Computed values

[vdW-DF2] RbKPdBr4 (Pmmm), external pressure of 3 GPa: theoretical smallest direct gap = 0.750 eV
[DFT (r2SCAN)] LaIr (P63/mmc): resistivity from phonons at 300 K (in the basal plane) = 20.99 μΩ cm, resistivity from phonons at 300 K (along c) = 19.90 μΩ cm, electron-phonon coupling constant λ = 0.181, electrons' mean free path at 300 K = 14.56 nm
[DFT-PBEsol] Y2InP (R-3m): resistivity times mean free path, ρλ (in the basal plane) = 17.31 10⁻¹⁶ Ω m², resistivity times mean free path, ρλ (along c) = 23.85 10⁻¹⁶ Ω m², Poisson's ratio (Hill average) = 0.290, longitudinal speed of sound in a polycrystal = 4.481 km/s, transverse speed of sound in a polycrystal = 2.438 km/s, elastic Debye temperature = 276.0 K
[r²SCAN+D3(BJ)-ATM] TiSnO4 (I-4m2): theoretical smallest direct gap = 3.149 eV
[MS1] MgCd2Sn (P4/mmm): theoretical band gap = 0.00 eV
[DFT (r2SCAN)] HfIr2Si2 (I4/mmm): volume = 15.3 Å³ per atom
[DFT-PBEsol] LiIn4F5 (I4/m): volume = 16.3 Å³ per atom
[GAM] Cr2Ga (I4/mmm): density of states within about 0.2 eV of the Fermi level = 0.982 states/eV per atom, mean Fermi velocity = 2.350 10⁵ m/s